Computed values

* NH2-terminated α-cristobalite SiO2(101) at 4.9 NH2 nm⁻², etch step (*O)2SiF2 + HCl(g) → (*O)SiClF2 + *OH (HCl breaking the Si-O back bond; once the site has reacted with 1 HF), 1.63 nm² surface cell: rev-vdW-DF2//r2SCAN+rVV10 (remark: not checked against measurements; a proton is already shared or passed in the adsorbed state; the surface is metastable, as it has a lower form) adsorption energy of the pre-reaction complex (negative if exothermic) -0.65 eV